Calculated properties

With AM05, we obtain for Hg substituting for In in LaNi2In in Pmma (1 in 8) a density of states within about 0.4 eV of the Fermi energy of 0.695 states/eV per atom. Calculations on the Ti2Rh3(001) surface in I4/mmm, no. 139 (7.5 Å film) with r²SCAN yield a work function of 4.35 eV. Calculations on Pt incorporated on the Cu sublattice (PtCu) in L12 PdCu3 (1 in 24) with HSE06 (remark: doubtful: it includes the strain energy of another functional's geometry) yield a ΔE_sub of -0.12 eV. Calculations on the (101) surface of W3MoCr2 in P4/mmm (11.6 Å film) with v2-sregTM yield a density of states within about 0.2 eV of the Fermi energy of 0.888 states/eV per atom. Calculations on Ba4TeSeI2 in Cmmm, no. 65 with PBEsol yield a density of states within about 0.4 eV of the Fermi energy of 0.386 states/eV per atom. With PBEsol, we obtain for Mg3Y3Au2Ga in P-62m, no. 189 a density of states within about 0.4 eV of the Fermi energy of 0.639 states/eV per atom. With LDA, we obtain for the (101) surface of VWSi4 in P4/mmm (8.8 Å film) a density of states within about 0.2 eV of the Fermi energy of 0.620 states/eV per atom. With HSE06, we obtain for the (010) surface of Hf3Ti2TaN6 in C2/m (9.3 Å film) a density of states within about 0.2 eV of the Fermi energy of 0.302 states/eV per atom. Calculations on La3AgO6 in P2/m, no. 10 with r²SCAN yield a directional harmonic mean hole mass ⟨1/mh*⟩⁻¹ of 2.360 m0. Calculations on Pb incorporated on the Al sublattice (PbAl) (site 1 of 3) in Ca2MgAu3Al4 in C222, no. 21 (1 in 12) with r²SCAN yield an a-axis length of 6.088 angstrom, a unit cell dimension b of 6.092 angstrom, a c of 11.33 angstrom, an average bond length at the dopant site (4 nearest neighbors) of 2.819 angstrom and an atomic volume change ΔΩ/Ω0 of 2.290 %. With HSE06, we obtain for the (11-20) surface of NbAuAl in P-6m2 (13.1 Å film) a work function of 4.67 eV. Calculations on a two-dimensional crystal of Pb2ZnO2Cl2 in C2/m, no. 12 (1 layer) with r2SCAN+rVV10 yield a computed direct band gap of 3.843 eV. With MACE-MPA-0 (machine-learned potential), we obtain for AlGaSi2O6 in P31m, no. 157 a formation enthalpy of -2.57 eV per atom. With PBEsol, we obtain for a neutral Se-on-Br antisite defect (SeBr) in a sheet of PtSe2Br2 (20-atom cell) (remark: doubtful) an ionization energy of 5.63 eV. With N12, we obtain for a neutral Ti vacancy in Ti2Pd2InSb in Fdd2 (24-atom cell) (remark: doubtful) a net magnetic moment of the simulation cell (spin only) of 0.448 μ_B and a largest atomic spin magnetic moment of 0.043 μ_B. With r²SCAN, we obtain for a neutral Ba vacancy (site 3 of 4) in Ba4Au3Al in Pmm2 (32-atom cell) an average outward relaxation of the first-neighbor shell around the defect of 0.095 angstrom and a max. displacement of host atoms of 0.286 angstrom.